DFT results

compound  space group  case  method  minimum F-Mo distance [Å]  minimum F-C distance [Å]  distance from F to the nearest ideal C lattice site (vacant) [Å]  F displacement from the center of the nearest Mo vacancy [Å]
MoC  P-6m2, #187  F trapped at a vacancy of Mo, F coordinated by 5 Mo and 4 C, host C displaced from the lattice sites  r²SCAN  2.23  2.82  0.06  2.1